Calculated properties

C14 WBe2 in #194, r2SCAN-relaxed structure
functional: HSE06 + Boltzmann transport with a constant relaxation time
remark: the same calculation in r2SCAN missed its lab check on Hall coefficients for a constant mean free path; the mean Hall coefficient's sign depends on the scattering that is assumed
ordinary low-field Hall coefficient RH for B ∥ a at 295 K (negative for electrons): 1.28 ×10⁻¹⁰ m³/C
low-field ordinary Hall coeff. (295 K, B ∥ c, n-type negative): 0.938 ×10⁻¹⁰ m³/C
ordinary ⟨RH⟩ (295 K, B → 0, orientation average): 1.17 ×10⁻¹⁰ m³/C

gaseous TiCl(NMe2)2, name: chlorobis(dimethylamido)titanium
functional: ωB97M-V//ωB97X-D3(BJ)
remark: not checked against measurements; spin-contaminated
VEA: 0.16 eV

C-type Y2O3, O interstitial, in the q = +2 charge state
functional: r2SCAN
remark: such values missed their lab check, which had only other elements
initial-state shift in Y 3d core-electron binding energy (ΔCEBE) from its perfect-crystal value, for a single atom 3.8 Å from the defect center: 0.77 eV

low quartz (SiO2), complex formed by an As substitutional on Si and the F interstitial, charge -1, spin 1/2, about C1 symmetry, nucleus: As with 4 O at 1.77 to 1.86 Å and 1 F at 1.84 Å, part of the defect and with the most spin
functional: PBEsol on HSE06 geometries
remark: this charge is never the stable one
eQV_zz/h at the ⁷⁵As nucleus: -54.6 MHz
spin-up minus spin-down electron count in the atom's Voronoi cell: 0.394 electrons

ferroelectric orthorhombic ZrO2, Be substitutional on Zr
functional: r2SCAN
Bader charge of the Be atom in charge state 0: 1.77 e
Bader charge of the Be atom in charge state -2: 1.76 e

extra gallium atom in a borosilicate glass with four B to 15 Si atoms, in the 0 charge state, mean over the most stable site of each cell
functional: r2SCAN
remark: not checked against measurements; the glass is a bond-switching model
E_sol (ref. bulk Ga): 2.42 eV
E_sol (ref. free Ga atom): -0.42 eV

rutile-phase TiO2 containing 1 Sr in place of Ti and 2 F in place of O per 16 formula units, lowest-energy ordering found, stress-free lattice, symmetry P1, ideal rutile axes chosen so that a ≤ b, single domain, mechanically clamped response at 0 K
functional: LDA
remark: the same calculation in r2SCAN+rVV10 missed its lab check; the rutile cell can't hold a distortion that may lower it; the cell is polar, so this may be a frozen ferroelectric's response; undoped rutile TiO2 comes out much too soft
smallest principal static dielectric constant εs,min: 86.9
middle eigenvalue of the static dielectric tensor: 271
static relative permittivity εr (maximum principal value): 321

the reaction hfac* + O* → CF3C(O)CC(CF3)O* + OH* on Rh(211), hfac: hexafluoroacetylacetonate
functional: harmonic transition-state theory on r2SCAN+rVV10//rev-vdW-DF2
remark: the same calculation in rev-vdW-DF2 missed its lab check on barriers; the barrier may be too low, as DFT didn't follow the whole path; the slab's lower magnetic state isn't used
log10 k_fwd (s⁻¹ per site, unit coverages) at 200 °C: -1.7
log10 k_fwd (s⁻¹ per site, unit coverages) at 300 °C: 1.0
log10 k_fwd (s⁻¹ per site, unit coverages) at 400 °C: 2.9
log10 of the reverse reaction rate per site in s⁻¹ at unit coverages and 300 °C: 1.4

an isolated pair of neutral Br and Sr atoms, lowest electronic state found, head-on collision, by centre-of-mass energy
functional: scalar-relativistic PBE0
remark: not checked against measurements
turning-point distance for a collision energy of 1000 eV: 0.624 Å
turning-point distance for a collision energy of 3000 eV: 0.4418 Å

polar o-ZrO2 (Pca21) with 12.5% Y on the cation sublattice, 3.12% compensating vacancies on the O sublattice and sequential dopant filling of neighboring cation planes normal to the a axis, unstrained Zr28Y4O62 supercell
functional: r2SCAN+rVV10
remark: the polar phase is strongly distorted
mean strain-clamped static permittivity, electronic plus ionic: 29.8
average ion-clamped dielectric constant ε∞: 4.88
static dielectric constant along the long a axis at fixed strain: 22.6
strain-clamped static dielectric constant εbb: 31.9
ε33^S (static, polar axis c): 34.8

diamond cubic Si in #227, complex formed by a substitutional Zn atom and the C interstitial, charge -1, spin 1/2, about C2v symmetry, nucleus: Si with 4 Si at 2.33 to 2.36 Å, 3.19 Å from the atom with the most spin, mean of 4 alike
functional: PBEsol on HSE06 geometries
remark: a lower, rearranged state exists; the isotropic part lacks core polarization
²⁹Si isotropic hyperfine coupling constant: -30.3 MHz
²⁹Si anisotropic HFCC A_aniso (A∥ = A_iso + 2A_aniso): -2.75 MHz

interstitial H in amorphous In-Ga-Zn oxide (In:Ga:Zn = 2:2:1)
functional: HSE06
remark: a learned potential made the glass; probably too shallow; leaves out levels buried in the valence band
standard deviation across sites of the occupied Kohn–Sham hydrogen level, in the -1 charge state: 0.30 eV

gas-phase dissociative ionization e⁻ + SiH2(OSiMe3) → SiH(OSiMe3)⁺ + H + 2 e⁻
functional: CCSD(T)//ωB97X-D3(BJ)
remark: not checked against measurements
0 K thermochemical threshold energy: 10.44 eV

freestanding (112)-oriented tetragonal HfO2 (P42/nmc) thin film with a thickness of 8 cation layers, 2 adsorbed H2O per face per 36 Å² surface unit cell, indices based on a 3.6 × 3.6 × 5.2 Å unit cell
functional: r2SCAN+rVV10
remark: not checked against measurements; it may have no barrier to the lower form; sensitive to the arrangement of H; only metastable; the k-mesh can miss a band edge
bulk-referenced electron affinity (average of the two surfaces): 1.33 eV

gaseous WF(OH), name: fluoro(hydroxo)tungsten
functional: ωB97M-V//ωB97X-D3(BJ)
remark: a ground state's spin is unsure
cation relaxation energy (E_relaxed − E_neutral geometry): -0.06 eV
anion energy change on optimisation from the neutral molecule's geometry: -0.49 eV

wurtzite GaN in P63mc, F on N's site, charge +1, spin 1/2, about Cs symmetry, nucleus: N with 4 Ga at 1.94 to 1.95 Å, 1.95 Å from the atom with the most spin, mean of 2 alike
functional: HSE06
remark: this charge is never the stable one
isotropic part of the nitrogen-14 hyperfine tensor: 23.8 MHz
dipolar hyperfine coupling T of ¹⁴N (A∥ = A_iso + 2T): 2.62 MHz
quadrupolar coupling constant CQ for nitrogen-14: -0.12 MHz
η: 0.61
spin-up minus spin-down electron count in the atom's Voronoi cell: 0.058 electrons
PAW-sphere s spin population of the atom: 0.008 electrons

cubic AlP, N interstitial, Δμi = 0 for all elements, relative to the elemental phases
functional: rev-vdW-DF2 with HSE06 band edges
remark: a lower state may be missing; not checked against measurements
defect formation energy at mid-gap: 1.67 eV
lowest-formation-energy charge state at midgap: 0.00 e

Sb in place of one Ti atom 1.8 Å below the Si-terminated C54-TiSi2(111) surface, axes a < b < c, Sb relaxes off the site
functional: rev-vdW-DF2
remark: the clean surface is partly reconstructed
Sb height above the topmost atoms of the clean surface: 0.58 Å
distance of Sb from the ideal lattice position: 2.34 Å
r(Sb–nearest Si): 2.76 Å
r(Sb–nearest Ti): 3.25 Å
Bader charge of the antimony atom: 0.05 e
largest shift in a host atom's position: 0.46 Å

ScRuSi in #62, crystal structure from r2SCAN, cell edges b, a, c in order of increasing length
functional: r2SCAN + spin-orbit coupling
ballistic conductance per unit area across the (111) plane: 0.594 ×10¹⁵ S/m²

wz-AlN with O impurities on 6.25% of anion lattice sites, compensated by vacancies on 2.08% of cation lattice sites, film orientation: (0001), biaxial strain: +3%, cell: Al47N45O3
functional: r2SCAN
remark: the same calculation in r2SCAN+rVV10 missed its lab check
ion-clamped dielectric constant perpendicular to c: 4.16
ε∞ parallel to c: 4.28

Pca2_1 Hf0.5Zr0.5O2:Ge with 3.12% Ge on the cation sublattice and 3.12% uncompensated O vacancies on the O sublattice, no applied stress, one SQS realization with cell contents Zr16Hf15GeO62
functional: HSE06
remark: not checked against measurements
calculated bandgap energy (counting any defect levels): 2.74 eV

reaction 1/2 [Ta(CH3O)5]2(g) + 14 AlH(CH3)2(g) → Al3Ta(s) + 5 Al(CH3O)(CH3)2(g) + 6 Al(CH3)3(g) + 7 H2(g)
functional: RPBE//rev-vdW-DF2
remark: this method missed its lab check, putting depositions too far uphill
E_elec(products) − E_elec(reactants): -7.33 eV
ΔG at 200 °C with each gas at 1 bar: -8.25 eV
ΔG at 300 °C with each gas at 1 bar: -8.50 eV
ΔG at 400 °C with each gas at 1 bar: -8.75 eV

the reaction W(CH3NCH2)* → W* + CH3NCH2* on Si-terminated tetragonal WSi2(112)
functional: r2SCAN+rVV10//rev-vdW-DF2
remark: this method puts whole depositions too far uphill; the surface itself rearranges
ΔE of reaction with adsorbates at infinite separation: 1.11 eV

InGaZnO4 in the amorphous phase, O atom (bonded to 1 In, 1 Ga and 2 Zn; 3.01 Å from the defect) at an O vacancy (charge +2; the missing O was bonded to 1 In, 1 Ga and 1 Zn; nearest metals Ga at 2.3 Å, In at 2.5 Å, Zn at 2.7 Å, Ga at 2.7 Å and Ga at 3.2 Å)
functional: LAK on r2SCAN geometries
remark: such values missed their lab check; a learned potential made the glass
oxygen-17 quadrupolar coupling C_Q: -2.97 MHz

bond scission of adsorbed CH3CH2CH2CH that gives CH3CH2CH2C* and H* on ruthenium (0001)
functional: RPBE//rev-vdW-DF2
remark: not checked against measurements
ΔE of reaction with adsorbates at infinite separation: -0.62 eV

amorphous In-Ga-Zn oxide (In:Ga:Zn = 4:2:3), O atom (bonded to 1 In and 2 Ga; 3.15 Å from the defect) at an O vacancy (charge +2; the missing O was bonded to 1 In, 1 Ga and 1 Zn; nearest metals Zn at 2.1 Å, Ga at 2.4 Å, In at 2.5 Å, In at 3.0 Å and Zn at 3.0 Å)
functional: r2SCAN
remark: not checked against measurements; a learned potential made the glass; without the cell's charged background, about 0.2 eV higher per unit of positive charge; with the core hole its sign may differ
initial-state chemical shift of the O 1s binding energy from its mean in the defect-free film: 0.10 eV
change in the atom's initial-state O 1s binding energy on introducing the defect: -0.10 eV

gaseous NbO(OH)2⁻, anion of: dihydroxooxoniobium
functional: ωB97M-V//ωB97X-D3(BJ)
spin multiplicity of the ground state: 1

gas-phase ion-pair formation e⁻ + GaMe2(hfac) → GaMe(hfac)⁺ + CH3⁻ + e⁻, hfac: hexafluoroacetylacetonato
functional: PBE0-D3(BJ)//ωB97X-D3(BJ)
remark: not checked against measurements
0 K thermochemical threshold energy: 9.67 eV

β-Si3N4(0001) with 6.0 × 10¹⁴ NH2/cm² and 6.0 × 10¹⁴ NH/cm², etch step (*N)2(*NH)HfF + HF(g) + H2O(g) → (*N)2HfF2···*NH2 + H2O(g) (HF adding across the Hf-N back bond (to *NH), with H2O as the proton's relay; Hf in place of the reacting Si atom; the site also has a dative bond to *NH), 1.50 nm² supercell
functional: r2SCAN+rVV10
change in zero-point energy from the adsorbed reactant to the transition state: -0.08 eV
transition-state ZPVE relative to that of the separated reactants: 0.13 eV
zero-point contribution to the pre-reaction co-adsorption energy of the two molecules: 0.21 eV
ZPE correction to the reaction energy (separated reactants → separated products): 0.16 eV

Sn + Os system (two neutral atoms in free space), classical trajectories on the repulsive branch of the lowest potential curve found, at the stated c.m. energy
functional: scalar-relativistic LDA
remark: not checked against measurements
σMT(E = 100 eV): 5.48 Å²
σMT(E = 300 eV): 3.62 Å²
σMT(E = 1000 eV): 2.10 Å²
σMT(E = 3000 eV): 1.19 Å²

amorphous indium gallium zinc oxide with an atomic ratio of In:Ga:Zn = 3:2:1, Ga atom (neighbours O at 1.80, 1.85 and 1.88 Å; nearest metal Ga at 2.73 Å; 1.9 Å from the defect) at an O vacancy (charge +1; the missing O was bonded to 2 In and 2 Ga; nearest metals Ga at 1.8 Å, Ga at 1.9 Å, In at 2.2 Å, In at 2.4 Å and Ga at 3.5 Å)
functional: LAK on r2SCAN geometries
remark: not checked against measurements; a learned potential made the glass; the isotropic part lacks core polarization; this form is never the stable one in HSE06
⁶⁹Ga Fermi-contact hyperfine constant: 454 MHz
smallest-magnitude principal value of the ⁶⁹Ga hyperfine tensor: 398 MHz
intermediate-magnitude principal component of the gallium-69 hyperfine interaction: 407 MHz
⁶⁹Ga hyperfine principal value (largest in magnitude): 556 MHz

Cl-atom loss on electron ionization of gaseous AsH2Cl (products: AsH2⁺ + Cl + 2 e⁻)
functional: CCSD(T)//ωB97X-D3(BJ)
remark: not checked against measurements
0 K thermochemical threshold energy: 12.42 eV